Simulation summary

reduced-density amorphous InGaZnO$_{4}$ (ρ = 4.75 g cm⁻³), O atom (bonded to 1 In, 1 Ga and 1 Zn; 3.24 Å from the defect) at an O vacancy holding one H (charge -1; as H on metal; the missing O was bonded to 2 In and 1 Ga; nearest metals Ga at 1.8 Å, In at 2.2 Å, Zn at 2.7 Å, Ga at 3.0 Å and In at 3.2 Å); DFT (r2SCAN) (remark: not checked against measurements; a learned potential made the glass; it may ionize in a larger cell; metals trap two of the electrons, and in HSE06 such forms are almost never as stable as charge +1; without the cell's charged background, about 0.2 eV higher per unit of positive charge; with the core hole its sign may differ); initial-state O 1s binding energy relative to the average for oxygen in the defect-free film: 0.11 eV; O 1s BE shift (initial state only, same atom, defective minus pristine): -0.10 eV